| formula | space group | system | method | remark | result |
|---|---|---|---|---|---|
| Si | - | zinc at a substitutional site neighboring the cobalt interstitial (Zn(Si)–Coᵢ), spin-polarized, total moment 0 μB at charge state +1 and 1 μB at charge state 0 | HISS | may be a broken-symmetry spin state; the spin is unsure; such values missed their lab check | luminescence band width at 0 K for capture of an electron by the defect with charge +1 0.14 eV |
| C | Fd-3m | rhodium at a substitutional site (Rh(C)), spin-polarized, total moment 1 μB at charge state 0 and 0 μB at charge state -1 | DD-r²SCAN | the spin is unsure; such values missed their lab check | free-to-bound emission linewidth at 0 K (hole capture in charge state -1) 0.24 eV |
| bixbyite In₂O₃ | - | gold substitutional on indium (Au(In)), In site with 6 O ligands, mean bond length 2.19 Å, net spin moment 1 μB when the charge is +1 and 0 μB when it is 0, metastable geometry at charge +1 | DD-r²SCAN | one charge is never the lowest (negative U); such values missed their lab check | luminescence band width at 0 K for capture of an electron by the defect with charge +1 0.51 eV |
| AlN | - | carbon substitutional on nitrogen neighboring a missing aluminum atom (C(N)–V(Al)), spin-polarized, total moment 0 μB at charge state +2 and 1 μB at charge state +1 | HSE | it has rearranged away from the named sites; the same atoms are lower as another defect; one charge is never the lowest (negative U); an unsure charge correction; such values missed their lab check | luminescence band width at 0 K for capture of an electron by the defect with charge +2 0.59 eV; free-to-bound emission linewidth at 0 K (hole capture in charge state +1) 0.62 eV |
| 4H-SiC | P6₃mc | carbon interstitial neighboring the oxygen interstitial (Cᵢ–Oᵢ), spin-polarized, total moment 1 μB at charge state +1 and 0 μB at charge state 0 | DD-r²SCAN | such values missed their lab check | luminescence band width at 0 K for capture of an electron by the defect with charge +1 0.28 eV; free-to-bound emission linewidth at 0 K (hole capture in charge state 0) 0.49 eV |
| bixbyite Y₂O₃ | - | antimony substitutional on yttrium (Sb(Y)), Y site type: 6 × O at mean 2.28 Å, spin polarization 1 μB at q = -1 and 0 μB at q = -2 | DD-r²SCAN | one charge is never the lowest (negative U); the host also self-traps holes; such values missed their lab check | free-to-bound emission linewidth at 0 K (hole capture in charge state -2) 0.47 eV |
| ZnO | - | phosphorus substitutional on oxygen (P(O)), spin-polarized, total moment 1 μB at charge state +6 and 0 μB at charge state +5 | HISS | it has rearranged away from the named sites; the same atoms are lower as another defect; an unsure charge correction; such values missed their lab check | luminescence band width at 0 K for capture of an electron by the defect with charge +6 0.34 eV |
| ZnTe | - | germanium substitutional on zinc (Ge(Zn)), spin-polarized, total moment 1 μB at charge state +1 and 0 μB at charge state 0 | HISS | such values missed their lab check | luminescence band width at 0 K for capture of an electron by the defect with charge +1 0.17 eV; free-to-bound emission linewidth at 0 K (hole capture in charge state 0) 0.15 eV |